According to r2SCAN, Cl diffusion along the Σ17 (410)[001] symmetric tilt grain boundary in fcc Cu (remark: this method missed its lab check; may depend on the cell's width) has a Cl interstitial(cy) migration barrier along [001] of 0.69 eV.
According to PBEsol, Cl diffusion along the Σ19 (116)[1-10] symmetric tilt grain boundary in bcc Mo (remark: the same calculation in r2SCAN missed its lab check) has a Cl interstitial(cy) migration barrier along [1-10] of 1.28 eV and a Cl interstitial(cy) migration barrier along [33-1] of 3.18 eV.